* Y2Mn2Co15 in R-3m, (10-11) face, slab: large: RPBE adsorption energy of H by RPBE -0.55 eV, adsorption energy of S by RPBE -2.364 eV, adsorption energy of H less that of S by RPBE 1.82 eV
* Y3PdGe3 in C2/m, (2 0 -1) face: RPBE adsorption energy of H by RPBE -0.19 eV
* TbNiAs in P-6m2, (10-11) face: RPBE adsorption energy of H by RPBE -0.92 eV, adsorption energy of CH3 by RPBE 0.03 eV, adsorption energy of H less that of CH3 by RPBE -0.95 eV
* Pd16S7 in I-43m, (1 1 1) face: RPBE adsorption energy of H by RPBE -0.22 eV, adsorption energy of OH by RPBE 0.47 eV, adsorption energy of H less that of OH by RPBE -0.69 eV
* In5P3Te3 in Pc, (0 1 0) face: RPBE (remark: relaxed again to a volume 9% larger than its try's) adsorption energy of H by RPBE 0.68 eV
* Ti3Mo2Tc3 in Immm: RPBE adsorption energy of H by RPBE -0.88 eV
* Fe3Co7 in C2/m, (0 1 0) face: RPBE adsorption energy of H by RPBE -0.423 eV
* Nb3AlC2 in P63/mmc, (0001) face: RPBE adsorption energy of H by RPBE -1.11 eV
* BaPd2SnSb in P21/m, (1 1 -2) face: RPBE adsorption energy of H by RPBE 0.14 eV, adsorption energy of S by RPBE -1.08 eV, adsorption energy of H less that of S by RPBE 1.22 eV
* RaCoO2 in Cmcm, (0 1 0) face: RPBE adsorption energy of H by RPBE 0.18 eV, adsorption energy of O by RPBE 0.97 eV, adsorption energy of H less that of O by RPBE -0.79 eV
* Nb2O5 in C2/m, (20-1) surface: RPBE adsorption energy of H by RPBE 0.66 eV
* HfCuAl in Amm2, (1 0 0) face: RPBE adsorption energy of H by RPBE -0.67 eV, adsorption energy of S by RPBE -2.50 eV, adsorption energy of H less that of S by RPBE 1.83 eV
* La2Pd3Sn5 in Ibam, (1 0 1) face: RPBE adsorption energy of H by RPBE 0.17 eV
* TbIrSn in P-62m, (11-21) face: RPBE adsorption energy of H by RPBE -0.56 eV, adsorption energy of CO by RPBE -1.72 eV, adsorption energy of H less that of CO by RPBE 1.16 eV
* Bi2TeS2 in Pnma, (100) surface: RPBE adsorption energy of H by RPBE 1.04 eV
* Nb2PdAl3 in P63/mmc, (10-10) face: RPBE adsorption energy of H by RPBE -0.71 eV, adsorption energy of S by RPBE -2.65 eV, adsorption energy of H less that of S by RPBE 1.93 eV
* La4InTe3 in I4/mmm, (0 0 1) face: RPBE adsorption energy of H by RPBE -0.18 eV, adsorption energy of OH by RPBE -1.35 eV, adsorption energy of H less that of OH by RPBE 1.17 eV
* YPt3Al2 in P63/mmc, (0001) surface: RPBE adsorption energy of H by RPBE -0.46 eV
* Sc4GeS3 in I4/mmm, (1 0 0) face: RPBE adsorption energy of H by RPBE 0.47 eV, adsorption energy of O by RPBE -0.52 eV, adsorption energy of H less that of O by RPBE 0.99 eV
* BaInBi in Pnma, (1 0 1) face: RPBE (remark: relaxed again to a b axis 9% longer than its try's) adsorption energy of H by RPBE -0.11 eV, adsorption energy of OH by RPBE -1.28 eV, adsorption energy of H less that of OH by RPBE 1.18 eV
* Cr3AlC2 in P63/mmc, (10-10) face: RPBE adsorption energy of H by RPBE -0.33 eV
* half-Heusler ScPdBi in F-43m, (100) surface: RPBE adsorption energy of H by RPBE 0.12 eV
* ZrTi2S in Cmcm, (1 3 0) face: RPBE adsorption energy of H by RPBE -1.05 eV, adsorption energy of OH by RPBE -2.036 eV, adsorption energy of H less that of OH by RPBE 0.99 eV
* B2 YMg in Pm-3m, (100) surface: RPBE adsorption energy of H by RPBE -0.647 eV, adsorption energy of CO by RPBE -3.14 eV, adsorption energy of H less that of CO by RPBE 2.49 eV
* CaTiO3 in R-3, (01-12) face: RPBE adsorption energy of H by RPBE 0.89 eV
* Mg3NiGa3 in C2/m, (0 1 0) face, slab: large: RPBE adsorption energy of H by RPBE -0.39 eV, adsorption energy of S by RPBE -1.84 eV, adsorption energy of H less that of S by RPBE 1.45 eV
* Fe4Co5 in I4/mmm, (110) surface: RPBE adsorption energy of H by RPBE -0.41 eV, adsorption energy of S by RPBE -1.89 eV, adsorption energy of H less that of S by RPBE 1.48 eV
* LaMg2Pd in Cmcm, (0 1 0) face: RPBE adsorption energy of H by RPBE -0.66 eV, adsorption energy of CO by RPBE -1.35 eV, adsorption energy of H less that of CO by RPBE 0.69 eV
* Ru2TaIn in P4/mmm, (0 0 1) face: RPBE adsorption energy of H by RPBE -0.42 eV
* W3B2 in P4/mbm: RPBE (remark: −0.83 eV on another face) adsorption energy of H by RPBE -0.57 eV
* Li3Pd3Be2 in P4mm, (001) surface: RPBE adsorption energy of H by RPBE -0.42 eV, adsorption energy of S by RPBE -2.20 eV, adsorption energy of H less that of S by RPBE 1.78 eV
* Sc3InS in Pnma, (2 0 1) face: RPBE adsorption energy of H by RPBE -0.87 eV